Calculated properties

* SSnTe3Zr, ultrathin sheet: DFT-PBEsol (remark: doubtful: the cell and its end members may not have kept one structure) alloy formation energy referenced to the corresponding ZrSnTe4 and ZrSnS4 sheets -37.06 meV per atom
* S2SnTe2Zr, ultrathin sheet: MACE-MPA-0 (machine-learned potential) (remark: doubtful: the cell and its end members may not have kept one structure) alloy formation energy referenced to the corresponding ZrSnTe4 and ZrSnS4 sheets 44.33 meV per atom
* S3SnTeZr, ultrathin sheet: MS-B86bl (remark: doubtful: it includes the strain energy of another functional's geometry) alloy formation energy referenced to the corresponding ZrSnTe4 and ZrSnS4 sheets 8.439 meV per atom